{"compound": "reaction SiH3N(CH3)2* → N(CH3)2* + SiH3* on Si-terminated CoSi2(111) precovered with 3.4 acac per nm²", "system": "1.49 nm² cell, acac: acetylacetonate", "method": "rev-vdW-DF2", "remark": "the layer has a lower arrangement that the search missed; the surface itself rearranges; counts from the reactant's rearranged layer; the top may be too high, as its layer is in a higher form than the reactant's", "breaking N-Si bond distance at the TS [Å]": 2.27, "abs(ν_imag) at the TS, rigid slab [1/cm]": 35, "net Bader charge on the adsorbate in the activated complex [e]": -0.69, "ΔE_ZPE‡ for the forward reaction [eV]": 0.06}
{"compound": "In-doped wurtzite CdSe (P6₃mc) with In on 1.39% of the Cd sites (2.4×10²⁰ cm⁻³)", "system": "ordered neutral dopants, r2SCAN+rVV10 lattice parameters of the pristine host, spin-orbit coupling neglected", "method": "DFT-r2SCAN", "remark": "not checked against measurements", "free-electron count per dopant": 1}
{"compound": "H-covered Si(001)-2×1, strained by +1.5% in its plane", "system": "reaction Si3H8(g) + H* → SiH3* + Si2H6(g) (exchange with a surface group; the molecule's Si atom gives one of its own H atoms to the leaving group, and takes the surface's) at a surface Si atom, 2.44 nm² cell", "method": "transition-state theory on ωB97M-V//r2SCAN+rVV10 with a CCSD(T) cluster correction", "remark": "not checked against measurements", "log10 of the reaction rate per free site in s⁻¹ from the gas at 1 Torr and 400 °C": -10.1, "log10 of the reaction rate per free site in s⁻¹ from the gas at 1 Torr and 600 °C": -7.3, "log10 of the reaction rate per free site in s⁻¹ from the gas at 1 Torr and 800 °C": -5.6, "log10 of the reaction rate per free site in s⁻¹ from the gas at 1 Torr and 1000 °C": -4.3, "log10 k_ads→TS (k in s⁻¹) at 400 °C": -2.3, "log10 k_ads→TS (k in s⁻¹) at 600 °C": 1.2}
{"compound": "a (001) superlattice of anatase TiO2 and HfO2", "system": "5 and 1 cation planes in turn, stress-free, space group C2, the ideal anatase cell's axes a ≤ b", "method": "DFT-PBEsol", "remark": "not checked against measurements; functionals disagree on whether it's polar; the cell is polar, so this may be a frozen ferroelectric's response; its symmetry isn't settled", "ionic contribution to the polarization based on formal charges [μC/cm2]": 1.8}
{"compound": "Ir", "space_group": "Fm-3m", "system": "randomly placed Ag atoms on Ir sites, 2.9 per 100 lattice sites", "method": "r2SCAN on PBEsol geometries", "estimated relative weight of Ir states in the Fermi-level PDOS [%]": 99, "estimated relative weight of Ag states in the Fermi-level PDOS [%]": 1}
{"compound": "Ge(100)-(2×1), with one I on each dimer atom", "system": "etch step (*Ge)2(*GeI)GeI + H(g) → Ge-H-Ge, with the radical bridging the two atoms whose bond has parted (H• breaking the Ge-Ge dimer bond), 1.28 nm² cell", "method": "rev-vdW-DF2//r2SCAN+rVV10", "remark": "not checked against measurements; other bonds change too; the product isn't quite the equation's", "ΔE_rxn (separated reactants → product, most favourable site found) [eV]": -1.67}
{"compound": "zinc-blende SiGe", "system": "Mn at an interstitial site (Mn_i), an ordered alloy, charge +2, spin 5/2, about Td symmetry, nucleus: Si with 4 Ge at 2.40 Å, 4.63 Å from the atom with the most spin, mean of 12 alike", "method": "PBEsol on HSE06 geometries", "remark": "the isotropic part lacks core polarization", "Fermi-contact hyperfine coupling a for silicon-29 [MHz]": -1.69, "b(²⁹Si) (A∥ = a + 2b) [MHz]": -0.24}
{"compound": "a single Al adatom on monolayer 1T-HfS2", "method": "transition-state theory on rev-vdW-DF2 with r2SCAN+rVV10's prefactor", "remark": "the same calculation in r2SCAN+rVV10 missed its lab check on barriers", "jump rate per path along the easiest diffusion direction at 25 °C [s⁻¹]": 1.2e+10, "jump rate per path along the easiest diffusion direction at 100 °C [s⁻¹]": 3.6e+10, "jump rate per path along the easiest diffusion direction at 250 °C [s⁻¹]": 1.3e+11}
{"compound": "beta-Ga2O3", "space_group": "No. 12", "system": "substitutional Be impurity at the Ga site adjacent to a substitutional F impurity at the O site (Be_Ga–F_O), charge 0, on the Ga site with 4 O at 1.84 to 1.87 Å and the O site with 3 Ga at 1.84 to 1.94 Å, atom: F with 2 Ga at 2.02 Å, 1 Be at 2.31 Å and 1 O at 2.59 Å, part of the defect", "method": "PBEsol ΔSCF on r2SCAN geometries", "remark": "such values missed their lab check, which had only other elements", "F 1s binding energy minus that of fluorine substituting for oxygen in charge state +1 [eV]": -1.27}
{"compound": "Gd-doped antipolar orthorhombic Pbca HfO2 with 6.25% Gd on the cation sites and 1.56% charge-compensating O vacancies on the O sites", "system": "lattice-matched to the polar phase's (001) plane under +2% biaxial strain, own minimum-energy orientation, cation disorder from a single Hf30Gd2O63 SQS", "method": "HSE06 on r2SCAN+rVV10 geometries", "remark": "not checked against measurements; 4f levels left out", "calculated band gap (counting any defect levels) [eV]": 5.52}
{"compound": "cubic Y2O3", "space_group": "No. 206", "system": "substitutional Bi impurity at the Y site (Bi_Y), 6-fold O-coordinated Y site, mean distance 2.28 Å, total magnetic moment 1 μB for q = -3 and 0 μB for q = -4", "method": "HISS", "remark": "one charge is never the lowest (negative U); it has rearranged away from the named sites; the same atoms are lower as another defect", "mass-weighted atomic displacement between the relaxed -3 and -4 charge states [amu^½ Å]": 3.38, "largest atomic displacement between the -3 and -4 charge states [Å]": 0.26}
{"compound": "shorted FeCAP made of (001)-oriented Pca21 Hf0.5Zr0.5O2 and W(110) electrodes", "system": "8 cation planes thick, ordered alloy, bcc W strained to fit the film, abrupt single-domain model, polarization counted from cubic fluorite, with W in place of all the outermost cations and 1 O added for each outermost cation at its top interface, polarized away from the top interface", "method": "r2SCAN+rVV10", "remark": "not checked against measurements; the film became distorted at an interface", "through-thickness electric field in the film (positive along P, negative against it) [MV/cm]": -2.5}
{"compound": "monoclinic ZrO2", "system": "C at an interstitial site (C_i), total magnetic moment 1 μB for q = +3 and 0 μB for q = +2, metastable configuration at q = +3", "method": "HSE06 + one-dimensional multiphonon theory", "remark": "one charge is never the lowest (negative U); the host also self-traps holes; the repulsion is overstated; such values missed their lab check badly, and real capture can be far faster", "direct MPE hole capture cross section at 300 K (initial charge +2) [cm²]": 3.7e-19, "direct MPE hole capture cross section at 150 K (initial charge +2) [cm²]": 1.7e-20, "direct MPE hole capture cross section at 450 K (initial charge +2) [cm²]": 1.5e-18, "hole trapping coefficient at 300 K via direct multiphonon emission, trap charge state +2 prior to capture [cm³/s]": 2.4e-12, "local Arrhenius activation energy of the cross-section for capturing a hole at charge +2, near 300 K [eV]": 0.10}
{"compound": "InAlP2 (P-4m2) with Be on 6.25% of the In sites (6.8×10²⁰ cm⁻³)", "system": "ordered alloy, periodic array of neutral dopants, at the undoped r2SCAN lattice, no spin-orbit coupling", "method": "TASK on r2SCAN geometries", "remark": "not checked against measurements", "change in VBM energy due to doping, with the host atom cores as reference [eV]": 0.056, "Bloch spectral weight of the VB edge [%]": 98, "Be share of the VB edge [%]": 0.5, "CBM shift upon doping, with host-core alignment [eV]": 0.069, "band-unfolding weight of the CBM state [%]": 99, "fraction of the conduction band edge state on beryllium [%]": 0.8}
{"compound": "cubic Sc2O3", "space_group": "Ia-3", "system": "interstitial K", "method": "DFT-r2SCAN", "Bader charge of the K atom in charge state +1 [e]": 0.72, "Bader charge of the K atom in charge state 0 [e]": 0.72}
{"compound": "amorphous phase of In-Ga-Zn-O with 1:2:1 cation stoichiometry", "system": "Ga atom (bonded to 6 O at 1.92 to 2.16 Å), quenched, defect-free, sample ID 8", "method": "DFT-r2SCAN", "remark": "such values missed their lab check; a learned potential made the glass", "⁷¹Ga NMR quadrupolar coupling parameter C_Q [MHz]": -8.4, "asymmetry η_Q of the quadrupole coupling tensor": 0.11}
{"compound": "fluorinated wurtzite ZnO(10-10), with 11.9 F per nm²", "system": "F atom (bonded to 2 Zn of the surface; one of 3 alike) of reacted NF3 (split into NO (with O from the slab, with no bond to the surface) and 3 × F (on Zn)), coverage 0.75 per nm²", "method": "HSE06 ΔSCF on r2SCAN+rVV10 geometries", "remark": "its lab check passed, but had no case like this; the surface is metastable, as it has a lower form; other products may be lower", "F 1s core-level binding energy (CLBE, from the surface's pre-adsorption vacuum level, aligned to one measured peak) [eV]": 691.49}
{"compound": "wurtzite AlN alloyed with Zn and Si at 16.7% and 16.7% of the cation sites, respectively", "system": "(0001) film with ε_xx = ε_yy = +2% in the film plane, one Al32Zn8Si8N48 SQS supercell, all dipoles reversed together via the layered hexagonal structure", "method": "r2SCAN+rVV10", "remark": "this method missed its lab check; real films switch at far lower fields", "intrinsic E_c from the steepest slope of the path (forward) [MV/cm]": 35.2, "E_c,int from the path's maximum slope, backward direction [MV/cm]": 35.1}
{"compound": "amorphous phase of In-Ga-Zn-O with 5:1:6 cation stoichiometry", "system": "O atom (bonded to 2 In and 3 Zn; to 2 In and 4 Zn without the defect; 2.41 Å from the defect) at an O vacancy (charge +2; the missing O was bonded to 2 In and 2 Zn; nearest metals Zn at 2.1 Å, In at 2.2 Å, In at 2.3 Å, Zn at 2.4 Å and Zn at 3.2 Å)", "method": "DFT-r2SCAN", "remark": "such values missed their lab check; a learned potential made the glass", "¹⁷O quadrupolar coupling constant C_Q [MHz]": -2.81, "asymmetry η_Q of the quadrupole coupling tensor": 0.67}
{"compound": "hydroxylated α-Al2O3(0001) surface with 15.3 bridging OH groups per nm²", "system": "band of the umbrella of CH3 bonded to C (one mode per cell) at the reacting site after the step O-H* + Si(nPr)Cl3 → O-Si(nPr)Cl2* + HCl, cell area 1.4 nm²", "method": "rev-vdW-DF2", "remark": "not checked against measurements; the product may have lower forms", "IR intensity per cell with the field normal to the surface [km/mol]": 0.1}
{"compound": "bare β-Si3N4 (0001) surface", "system": "Si atom (in C6H14NSi; bonded to 2 H and N, and to N of the surface) of reacted SiH3(NiPr2) (split into C6H14NSi (on N and Si), H (on Si) and 2 × H (on N)), θ = 0.67 nm⁻²", "method": "PBEsol ΔSCF on r2SCAN+rVV10 geometries", "remark": "its lab check passed, but had no case like this; the surface is metastable, as it has a lower form; other products may be lower", "Si 2p3/2 core-level binding energy (CLBE, from the surface's pre-adsorption vacuum level, aligned to one measured peak) [eV]": 106.43, "silicon 2p3/2 core-electron binding energy shift (ΔCEBE) from the same level in the substrate [eV]": -0.29}
{"compound": "a Si dangling bond (backed by three C) near the interface of SiO2 on 4H-SiC(11-20)", "system": "0.8 Å into the 4H-SiC from interface 1, total charge 0, reaction: Si-H + HF → Si-F + H2", "method": "HISS + transition-state theory with a kT/h prefactor", "remark": "one path at one site in one model; an end point may not be fully relaxed; not checked against measurements", "common logarithm of the forward rate coefficient in s⁻¹, with zero-point correction, at 125 °C": -13.8, "common logarithm of the forward rate coefficient in s⁻¹, with zero-point correction, at 400 °C": -2.7, "log10(k_reverse [s⁻¹]) at 125 °C, incl. ZPE": -6.4, "log10(k_reverse [s⁻¹]) at 400 °C, incl. ZPE": 1.7}
{"compound": "amorphous phase of In-Ga-Zn-O with 2:1:3 cation stoichiometry", "system": "In atom (bonded to 5 O at 2.06 to 2.28 Å), quenched, defect-free, sample ID 5", "method": "DFT-r2SCAN", "remark": "such values missed their lab check, which had only other elements; a learned potential made the glass", "¹¹⁵In quadrupolar coupling constant C_Q [MHz]": -191, "asymmetry η_Q of the quadrupole coupling tensor": 0.72}
{"compound": "amorphous In-Zn mixed oxide with a molar In-to-Zn ratio of 2:1", "system": "O atom (bonded to 1 In and 3 Zn; to 2 In and 2 Zn without the defect; 3.47 Å from the defect) at an O vacancy (charge 0; the missing O was bonded to 3 In; nearest metals In at 1.7 Å, In at 2.3 Å, In at 2.5 Å, In at 3.0 Å and In at 3.2 Å)", "method": "HSE06 on r2SCAN geometries", "remark": "such values missed their lab check; a learned potential made the glass; the structure isn't a minimum in HSE06", "¹⁷O quadrupolar coupling constant C_Q [MHz]": 4.55}
{"compound": "gaseous OsH3", "system": "name: osmium trihydride", "method": "binary-encounter-Bethe (BEB) theory on G0W0 levels//ωB97X-D3(BJ)", "remark": "not checked against measurements", "peak total electron-impact ionisation cross-section [Å²]": 8.98, "electron energy at which the ionization cross section peaks [eV]": 63}
{"compound": "saturated AlN(10-10) with one Al–OH bond per topmost Al and one N–H bond per topmost N", "system": "loss peak (mostly the O-H stretch of weakly hydrogen-bonded OH bonded to Al) in the infrared difference spectrum (after less before, reacting groups only, field normal to the surface, 20 cm-1 line width) of the step O-H* + Hf(NMe2)4 → O-Hf(NMe2)3* + HNMe2, cell area 0.9 nm²", "method": "r2SCAN+rVV10", "remark": "not checked against measurements; noisy force constants; the product may have lower forms", "IR intensity loss per cell (equivalent single line of the same peak height) [km/mol]": 42}
{"compound": "hexagonal Re", "space_group": "No. 194", "system": "Zr diffusing by the vacancy mechanism, replacing rhenium, with a rhenium-site vacancy as its partner", "method": "DFT-r2SCAN", "remark": "this method missed its lab check on differences between solutes", "activation energy of diffusion with equilibrium vacancies [eV]": 4.29, "Q at fixed vacancy concentration [eV]": 1.03}
{"compound": "substitutional Cl on the O site in amorphous In-Zn-O (In:Zn = 1:2)", "method": "HISS", "remark": "a learned potential made the glass; not checked against measurements; the sites that gave a value needn't be typical; some of the neutral vacancies are shallow in r2SCAN, and may ionise in a larger cell", "standard deviation over sites of the Fermi level, counted upwards from the conduction band minimum, at which the ion takes two electrons and parts into a neutral O vacancy and a distant ion (charge +1) [eV]": 0.20}
{"compound": "α-quartz SiO2", "space_group": "No. 154", "system": "substitutional Al impurity at the Si site adjacent to a substitutional Zr impurity at the Si site (Al_Si–Zr_Si), total magnetic moment 2 μB for q = +1 and 1 μB for q = 0, metastable configuration at q = 0", "method": "DFT-HSE06", "remark": "it has rearranged away from the named sites; the same atoms are lower as another defect; such values missed their lab check", "reorganisation energy λ for q = 0, starting at the q = +1 equilibrium geometry [eV]": 2.83}
{"compound": "amorphous phase of In-Ga-Zn-O with 1:3:6 cation stoichiometry", "system": "Zn atom (bonded to 4 O; 3.68 Å from the defect) at interstitial H (charge -1; as H on metal; nearest metals Zn at 1.7 Å, Ga at 1.7 Å, Zn at 2.5 Å, Zn at 2.9 Å and Zn at 3.1 Å)", "method": "DFT-r2SCAN", "remark": "not checked against measurements; a learned potential made the glass; usually not the lowest form at this charge; without the cell's charged background, about 0.2 eV higher per unit of positive charge; with the core hole its sign may differ", "Zn 1s binding energy shift in the initial-state approximation, relative to the Zn mean in the pristine film [eV]": -0.01, "initial-state Zn 1s core-level binding energy shift relative to the same atom in the defect-free structure [eV]": -0.18}
{"compound": "abstraction Al(C2H5)3(g) + CF3(g) → Al(CH3CH)(C2H5)2(g) + CHF3(g)", "method": "ωB97X-D3(BJ)", "Hirshfeld partial charge on the Al atom of the first product [e]": 0.53, "d(C–H) of the new bond in the second product [Å]": 1.10, "MBO(C–H) for the new bond in the second product": 0.99, "q_Hirshfeld(C) in product 2 [e]": 0.21}
{"compound": "reaction Pt(CH3)2(CO)2(g) + 7/2 O2(g) → Pt(s) + 2 CO2(g) + 2 CO(g) + 3 H2O(g)", "method": "optB88-vdW//rev-vdW-DF2", "remark": "this method missed its lab check, putting depositions too far uphill", "electronic reaction energy ΔE_r [eV]": -13.76, "ΔG at 200 °C with each gas at 1 bar [eV]": -15.14, "ΔG at 300 °C with each gas at 1 bar [eV]": -15.44, "ΔG at 400 °C with each gas at 1 bar [eV]": -15.73}